Simulation summary

## (110)-oriented tungsten with 1.2 × 10¹⁴ hydrogen atoms/cm² added to its bare surface, recoil ejection of H from the surface, PKA: outermost H with 3 H–W bonds to the surface, direction: outward normal, cell: 0.85 nm², temperature: 0 K
PBEsol on r²SCAN geometries results
remark: the same calculation in r2SCAN missed its lab check on differences between elements' cohesive energies
E_removal (neutral H to infinite separation, unrelaxed): 3.22 eV

## NH3 on RuAl(110) with mixed Al/Ru termination, simulation cell of 1.01 nm² in the surface plane
rev-vdW-DF2 results
surface work function at 7.9 adsorbates/nm²: 2.62 eV
mean net charge per adsorbate from Bader analysis, coverage 7.9 per nm²: -0.06 e

## a single Al adatom on Ir(111) under 3% of biaxial compression
r²SCAN+rVV10 results
nearest-neighbor Ir distance at the lowest-energy site: 2.45 angstrom
zad − z_top(clean) at the lowest-energy site: 1.94 angstrom
Bader charge at the most stable site: 1.43 e
adatom local spin magnetic moment, magnitude, by Hirshfeld analysis at the energetically most favourable site: 0.31 Bohr magnetons
energy of the hcp hollow relative to the fcc hollow: -0.025 eV

## first intermediate in the aqueous cleavage of the Zr-N bond of ZrF3-NH2 (a cluster model of the oxidised surface of a nitride of Zr) by HF2⁻, 3 further explicit waters, etchant at 1 mol/L, a path on which the metal first binds the new group; at this point: with the bond whole and a new group other than water on the metal
ωB97M-V/SMD//B3LYP-D4 results
Wiberg bond index (WBI) for the Zr-N bond to the departing group: 0.34
IAO charge on the central Zr atom: 1.89 e
leaving-nitrogen IAO charge: -0.81 e
Wiberg bond order (WBO) of the new zirconium–oxygen bond: 0.47

## amorphous In-Ga-Zn oxide (In:Ga:Zn = 2:3:1), O atom (bonded to 2 In and 1 Ga; 3.02 Å from the defect) at an O vacancy (charge 0; the missing O was bonded to 3 In; nearest metals In at 1.4 Å, In at 2.1 Å, In at 2.2 Å, Ga at 3.1 Å and Zn at 3.3 Å)
LAK on r²SCAN geometries results
remark: such values missed their lab check; a learned potential made the glass
electric quadrupole coupling constant C_Q of the O-17 nucleus: 5.83 MHz

## amorphous oxide of In and Ga in the atomic ratio 1:1, Ga atom (bonded to 4 O; 2.85 Å from the defect) at an O vacancy with one H 3.7 Å away (charge -1; as H on metal; the missing O was bonded to 1 In and 2 Ga; the metals nearest to the vacant site are In at 1.5 Å, In at 2.0 Å, In at 2.4 Å, In at 3.3 Å and Ga at 3.3 Å)
LAK on r²SCAN geometries results
remark: such values missed their lab check; a learned potential made the glass; it may ionize in a larger cell; metals trap two of the electrons, and in HSE06 such forms are almost never as stable as charge +1
⁷¹Ga QCC (C_Q): -24.9 MHz

## gas-phase formation of GeH3Cl and SiHCl3 from GeH4 and SiCl4 via ligand exchange
CCSD(T)//ωB97X-D3(BJ) results
remark: not checked against measurements
reaction enthalpy ΔHr (298 K): 21.9 kJ mol⁻¹

## short-circuited W(110)/Hf0.5Zr0.5O2(001)/W(110) capacitor with a polar Pca2_1 film, 8 cation planes thick, ordered alloy, bcc W strained to fit the film, single domain, polarization counted from cubic fluorite, with Ga in place of all the outermost cations and 1/2 O removed for each outermost cation at its top interface, polarized toward the top interface
r²SCAN+rVV10 results
remark: not checked against measurements; an interface reacted
zero-field Pz of the mid-film structure (cubic fluorite reference): 57.4 μC/cm²
mid-film electric displacement: 58.2 μC/cm²
mid-film ε⊥ (vs. bulk clamped to the film's in-plane lattice): -0.1 %

## OH-terminated anatase TiO2(001) with 4.7 terminal OH groups per nm², reaction O-H* + Ta(NMe2)5 → O-Ta(NMe2)4* + HNMe2 (first ligand exchange), 1.28 nm² slab cell
HSE06-D3(BJ)//r²SCAN+rVV10 results
remark: not checked against measurements; charge probably enters the slab's conduction band, so it's sensitive to the k-mesh and method
E_ads before reaction (negative = bound): -0.96 eV

## wurtzite Al0.67Sc0.33N(0001) film sandwiched between Si-terminated CoSi2(111) electrodes under short-circuit conditions, 8 cation planes thick, ordered alloy with zigzag chains of the rarer cation, fluorite-type CoSi2 strained to fit the film, abrupt single-domain model, polarized from bottom to top, with one N vacancy in the outermost layer at the top interface, one per 83 Å², neutral cell
PBEsol on r²SCAN+rVV10 geometries results
remark: not checked against measurements; an electrode reconstructed
E_f(vacancy) (vs. N2 at 0 K, uncorrected): 3.31 eV

## hafnium zirconate (HfZrO4) (Pc, #7), nearest-neighbor Mg_Hf–Ta_Hf pair, ordered alloy, lowest-energy configuration for each charge state
DD-r²SCAN results
remark: not checked against measurements
relaxation volume for q = -1, EF at the VBM: -1.8 Å3
relaxation volume of the defect with charge -1, electron chemical potential at the CBM: -4.0 Å3
slope of defect formation energy vs. (001) biaxial tensile strain, charge state -1, Fermi level at VBM: 55 meV/%
formation energy strain slope, uniaxial tension ∥ [100], q = -1, EF − E_VBM = 0: 29 meV/%

## the reaction SiH2I2* → SiH2I* + I* on Si-terminated C54-TiSi2(111) precovered with 3.7 N(CH3)2 per nm², 1.36 nm² cell
r²SCAN+rVV10//rev-vdW-DF2 results
remark: the same calculation in rev-vdW-DF2 missed its lab check on clean surfaces' barriers; the layer rearranges into a higher form than its reference, and a lower one may exist; any barrier to entering the layer is left out
TS energy vs. gas-phase reactant: 0.26 eV

## otherwise Cl-covered Ge(001)-2×1, reaction I* + H* → HI(g) (recombinative desorption) at the two atoms of one dimer (Ge-I and Ge-H), 2.56 nm² cell
r²SCAN+rVV10 results
remark: this method missed its lab check on barriers; the saddle covers only part of the step
forward activation energy: 1.55 eV
Eb,rev referenced to the adsorbed products: 0.22 eV
overall reaction barrier, maximum energy rise from any state to a subsequent state, including product desorption: 2.29 eV

## amorphous mixed oxide of indium, gallium and zinc in the atomic proportions 2:1:3, O atom (bonded to 1 In, 1 Ga and 2 Zn; to 1 Ga and 3 Zn without the defect; 3.75 Å from the defect) at an O vacancy (charge +2; the missing O was bonded to 2 In and 1 Zn; nearest metals Zn at 2.1 Å, In at 2.4 Å, In at 2.8 Å, Zn at 3.1 Å and Zn at 3.1 Å)
DFT-r2SCAN results
remark: not checked against measurements; a learned potential made the glass; includes a lasting rearrangement of the glass; without the cell's charged background, about 0.2 eV higher per unit of positive charge; with the core hole its sign may differ
O 1s XPS binding energy shift (initial-state approximation) referenced to the mean of all O sites in the defect-free film: -0.09 eV
O 1s binding energy shift in the initial-state approximation, relative to the same atom without the defect: -0.05 eV

## intergranular diffusion of F along the Σ9 (221)[1-10] symmetric tilt boundary in fcc Rh
DFT-r2SCAN results
remark: this method missed its lab check
segregation energy referenced to the solute's lowest-energy site in bulk Rh (negative values favor segregation): -1.23 eV

## amorphous oxide of Ga and Zn in the atomic ratio 1:1, O atom (bonded to 2 Ga and 2 Zn; 3.59 Å from the defect) at an O vacancy (charge 0; the missing O was bonded to 1 Ga and 2 Zn; nearest metals Zn at 1.4 Å, Ga at 1.7 Å, Zn at 1.9 Å, Ga at 3.1 Å and Ga at 3.4 Å)
DFT-r2SCAN results
remark: such values missed their lab check; a learned potential made the glass
electric quadrupole coupling constant C_Q of the O-17 nucleus: 2.45 MHz
quadrupolar asymmetry parameter ηQ: 0.41